DFT results

Calculations on In3Ga2Sn2 (C2/m) with LDA (VWN) yield a density of states N(E) averaged over approximately E_F ± 0.2 eV of 0.427 states/eV per atom.

Calculations on the (001) surface plane of silyl rubidium (RbSiH3) (P21/m) (13.2 Å thick layer) with HISS+SOC (remark: doubtful: it includes the strain energy of another functional's geometry) yield a surface energy of 0.2 J m-2.

Calculations on the (010) surface of MgIn3Sn2 (Cmmm) (21.4 Å film) with GGA-PBEsol yield a work function Φ of 4.1 eV.

Calculations on In_Mg (14-fold site) in Mg5PdAl (P4/mmm) (substituted fraction x = 1/20) with HSE06 yield a substitution energy E_sub of 0.0 eV.